First-principles data

Formula; Symmetry; System; Theory; Remark; Substitution energy [eV]
MoWSSe3; Pmm2; P_S, 1 out of 8; rVV10; -; 1.61
W5MoIr5Cu; Pm; Re substituting for W (site 5 of 5), 1 in 10; LDA; doubtful: it includes the strain energy of another functional's geometry; -0.05
Al5Pt11; P2/m; Zn_Pt (site 1 of 7), 1 out of 22; HSE06; doubtful: it includes the strain energy of another functional's geometry; -0.69
SrSnO3; C2221; F substituting for O (site 1 of 4), 1 in 24; r2SCAN; -; 0.60
B5P2As2Sb; R3m; Bi_As (site 2 of 2), 1 out of 6; PBEsol; -; 2.26
1T-niobium diselenide; -; Re_Nb, 1 out of 9; HSE06; doubtful: it includes the strain energy of another functional's geometry; 1.27
thortveitite (scandium disilicate); C2/m; Bi_Si, 1 out of 8; TM; doubtful: it includes the strain energy of another functional's geometry; 7.88
GaIn7P6Sb2; Cm; Hg_In (site 4 of 5), 1 out of 14; HSE06; doubtful: it includes the strain energy of another functional's geometry; 1.49
Ti3Se; P1; Te_Se, 1 out of 8; PBEsol; doubtful: it relaxed to a cell whose proportions differ from the given one's by over 8%; 1.32
wolframite-type magnesium tungsten oxide; -; Bi_W, 1 out of 8; r2SCAN; doubtful: two programs disagree under PBEsol; 8.52
Sc4CS3; I4/mmm; Se substituting for S (site 2 of 2), 1 in 12; vdW-DF2; doubtful: it includes the strain energy of another functional's geometry; 1.19
GaRh2Mn; P4/mmm; Li_Ga, 1 out of 8; MACE-MPA-0 (machine-learned potential); -; 0.92
TiHf7C8; C2/m; Zr_Hf (site 4 of 4), 1 out of 14; PBEsol; -; 0.19
BiCd2AcO6; R3; Ag_Cd (site 2 of 2), 1 out of 6; HSE06; doubtful: it includes the strain energy of another functional's geometry; 3.11
Al16Rh7Ti6; Fm-3m; Ge_Al (9-fold site), 1 out of 16; LDA; doubtful: it includes the strain energy of another functional's geometry; -0.18
AgRhBa2N; P4/mmm; O_N, 1 out of 6; BEEF-vdW; -; -2.64